Formula; Symmetry; Functional; Density of states within about 0.2 eV of the Fermi energy [states/eV per atom]; Average band velocity magnitude at E_F [10⁵ m/s]; Hill shear modulus [GPa]; Young's modulus (Voigt–Reuss–Hill average) [GPa]; Stiffness matrix element C11 [GPa]; Stiffness matrix element C12 [GPa]
NiAs-type PtSb; P63/mmc; HSE; 0.373; 8.958; 29.93; 83.86; 180.6; 115.8